MgMnZn2N (space group P4/mmm) was studied in LDA+SOC (remark: not the ground state), where its density of states within about 0.2 eV of the Fermi energy equals 0.629 states/eV per atom, its highest spin magnetic moment among all atomic sites equals 2.210 μB and its largest magnitude of the atomic orbital moment μL equals 0.039 μB.
Within DFT (PBEsol), HfFeCo₄ (space group F-43m, no. 216) is found to have a density of states within about 0.2 eV of the Fermi energy of 1.093 states/eV per atom, a spin polarization near the Fermi level of -62.39 % and a highest spin magnetic moment among all atomic sites of 2.768 μB.
SrLu2HfO6 (space group R-3) (+1% biaxial strain in the (0001) plane) was studied in hybrid DFT (HSE06), where its cell parameter a equals 5.929 angstrom, its length of lattice vector c equals 14.96 angstrom, its crystallographic density Dx equals 7.788 g/cm3, its average nearest-neighbor distance equals 2.159 angstrom, its minimum first-shell coordination distance d_min of Sr equals 2.534 angstrom and its maximum first-shell Sr–neighbour separation r_max equals 2.534 angstrom.
Within LAK, Sr₂MnReO₆ (space group Fm-3m, no. 225) (at 8 GPa) (remark: doubtful) is found to have a magnetization M of 0.1 μB/atom. In experiments on Sr2MnReO6 (double perovskite, P21/c) at ambient pressure, the saturation moment per atom is 0.28 μB (4.2 K, at 5 T).
ZrRuCoAl (space group F-43m, no. 216) was studied in DFT (PBEsol), where its formation energy equals -0.6 eV atom⁻¹.
Zr3Ta5N6 (space group C2/m) was studied in r2SCAN+SOC, where its density of states within about 0.4 eV of the Fermi energy equals 0.416 states/eV per atom.
LuSb₂O₄Cl (space group P4/mmm, no. 123) was studied in DFT (r2SCAN), where its formation energy equals -2.2 eV atom⁻¹.
Within MACE-MPA-0 (machine-learned potential), ScRuZn₅ (space group P4/mmm, no. 123) (+1.2% biaxial strain in the (001) plane) (remark: doubtful: it relaxed to a cell whose proportions differ from the given one's by over 8%) is found to have an atomic volume of 17 Å3/atom.